Rh2PtIn [I4/mmm] | r2SCAN meta-GGA | calculated density 13.81 g/cm^3 | formation energy ΔE_cp relative to the most competing phases 71 meV/atom | cohesive energy 5.00 eV per atom | Fermi-level density of states 0.96 per eV per atom
Zn2H2(BF4)F [Cm] | r2SCAN meta-GGA | calculated density 3.29 g/cm^3 | formation energy ΔE_cp relative to the most competing phases 40 meV/atom | cohesive energy 3.78 eV per atom
indium(I) bromide [Cmcm] | r2SCAN+rVV10 | calculated density 5.20 g/cm^3 | cohesive energy 2.81 eV per atom [experiment: density = 4.96 g/cm³ (orthorhombic, 298 K)]
Y4Ru3Cl2 [I4/mmm] | r2SCAN+rVV10 | calculated density 6.49 g/cm^3 | formation energy ΔE_cp relative to the most competing phases 94 meV/atom | cohesive energy 5.40 eV per atom | Fermi-level density of states 0.29 per eV per atom
Zn2TiON2 [Cmc21] | r2SCAN meta-GGA | calculated density 5.09 g/cm^3 | formation energy ΔE_cp relative to the most competing phases 18 meV/atom | cohesive energy 4.58 eV per atom
γ′-gallium(II) selenide | r2SCAN+D4 | calculated density 4.99 g/cm^3 | formation energy ΔE_cp relative to the most competing phases -88 meV/atom [experiment: GaSe (hexagonal (lamellar)): density = 5.01 g/cm³]
CuGaAl [F-43m] | r2SCAN meta-GGA | calculated density 5.69 g/cm^3 | formation energy ΔE_cp relative to the most competing phases -9 meV/atom | cohesive energy 3.61 eV per atom | Fermi-level density of states 0.25 per eV per atom
Lu2RuIn [P4/mmm] | r2SCAN meta-GGA | calculated density 10.91 g/cm^3 | formation energy ΔE_cp relative to the most competing phases -54 meV/atom | cohesive energy 4.94 eV per atom | Fermi-level density of states 0.32 per eV per atom
Lu8Te [P-62m] | r2SCAN+rVV10 | calculated density 10.09 g/cm^3 | formation energy ΔE_cp relative to the most competing phases -7 meV/atom | cohesive energy 4.67 eV per atom | Fermi-level density of states 0.83 per eV per atom
CuNbN2 [R-3m] | r2SCAN meta-GGA | calculated density 6.18 g/cm^3 | formation energy ΔE_cp relative to the most competing phases 137 meV/atom | cohesive energy 5.56 eV per atom
AgZn5 [Cmmm] | r2SCAN meta-GGA | calculated density 8.20 g/cm^3 | formation energy ΔE_cp relative to the most competing phases 47 meV/atom | cohesive energy 1.68 eV per atom | Fermi-level density of states 0.31 per eV per atom
TlAgS [Pnma] | r2SCAN meta-GGA | calculated density 7.84 g/cm^3 | formation energy ΔE_cp relative to the most competing phases 12 meV/atom | cohesive energy 2.92 eV per atom
CsDy2Cu3S5 [Cmcm] | r2SCAN meta-GGA | calculated density 5.78 g/cm^3 | formation energy ΔE_cp relative to the most competing phases -5 meV/atom
CsSn2As2 [R-3m] | DFT (PBE) | calculated density 5.41 g/cm^3 | formation energy ΔE_cp relative to the most competing phases 42 meV/atom | cohesive energy 2.87 eV per atom | Fermi-level density of states 0.39 per eV per atom
thorium orthosilicate [I41/amd] | r2SCAN meta-GGA | calculated density 6.65 g/cm^3 | formation energy ΔE_cp relative to the most competing phases -19 meV/atom | cohesive energy 7.29 eV per atom [experiment: density = 6630 kg/m³ (thorite)]
NaAlSiTe4 [I222] | r2SCAN+rVV10 | calculated density 4.28 g/cm^3 | formation energy ΔE_cp relative to the most competing phases 8 meV/atom | cohesive energy 3.32 eV per atom